Fm-3m CaF2(111) on Fm-3m KBr(100) by r2SCAN+rVV10 → work of separation per unit area 0.236 J m⁻², minimum interfacial distance 2.83 Å, interface dipole 0.423 eV